Computed values

- Si(100)-(2×1), with one H on each dimer atom, reaction SnCl4 → SnCl3* + Cl*, 1.18 nm² cell: r2SCAN+rVV10 interatomic distance across the newly formed Cl–Si bond in the relaxed product 2.08 Å
- β-Si3N4(0001) with F and NH coverages of 6.0 and 6.0 nm⁻², respectively, ligand transfer F* + HCl → Cl* + HF, which hands Cl to a top Si atom (originally bonded to 3 N and 1 F), 1.50 nm² cell: r2SCAN+rVV10 new chlorine–silicon bond length in the product 2.07 Å
- otherwise bare Si(001)-(2×1) with one C atom immediately beneath the site, reaction SiH2Cl* → SiH2* + Cl* (decomposition of an adsorbed fragment; the group's Cl moves to a surface Si atom that is two bonds from its site, and its Si atom bonds to a surface Si atom that is two bonds from its site) at the two atoms of one dimer (Si-SiH2Cl and Si-Cl), 2.36 nm² cell: r2SCAN+rVV10 (remark: a state with two lone dangling bonds may have a lower, spin-polarized form; other bonds change too) interatomic distance of the newly created Cl-Si bond in the reaction product 2.08 Å, length of the newly formed Si-Si bond in the product 2.47 Å
- amorphous Si2N2O surface model with NH2, OH and NH groups at respective areal densities of 1.7, 3.4 and 3.4 nm⁻², reaction SiCl4 → SiCl3* + Cl*, 1.18 nm² cell: r2SCAN+rVV10 (remark: its edge-sharing tetrahedra may be unusually reactive; one patch of a glass that a learned potential made; the slab has a lower form) interatomic distance across the newly formed Cl–Si bond in the relaxed product 2.35 Å, interatomic distance across the newly formed Si–O bond in the relaxed product 1.59 Å
- a-SiO2 carrying 1.4 free OH nm⁻², ligand transfer O* + SOCl2 → O-SOCl* + Cl*, which hands Cl to a top Si atom (originally bonded to 4 O), 1.45 nm² cell: r2SCAN+rVV10 (remark: one patch of a glass that a learned potential made; the site is in a strained three-membered ring; the surface is metastable, as it has a lower form) new chlorine–silicon bond length in the product 2.05 Å, new sulfur–oxygen bond length in the product 1.62 Å
- otherwise clean Si(001)-2×1 with one Ge atom in the nearest top site of the same kind that isn't bonded to the site, reaction SiH2Cl* → SiH2* + Cl* (decomposition of an adsorbed fragment; the group's Cl moves to a surface Si atom that is three or more bonds from its site, and its Si atom bonds to a surface Si atom that is two bonds from its site) at the two atoms of one dimer (Si-SiH2Cl and Si-Cl), 2.36 nm² cell: r2SCAN+rVV10 (remark: the path was followed in a higher electronic state) interatomic distance of the newly created Cl-Si bond in the reaction product 2.08 Å, length of the newly formed Si-Si bond in the product 2.40 Å